Simulation summary

tetragonal CuAl2 in I4/mcm, V_Al–He complex, He coordinated by 9 Al and 4 Cu
functional: PBEsol on rescaled r²SCAN geometries
remark: not checked against measurements
binding energy of interstitial He to the vacancy (positive if they attract, without zero-point energy): 1.42 eV
binding energy of interstitial He to the vacancy (positive if they attract, with zero-point energy from r2SCAN): 1.42 eV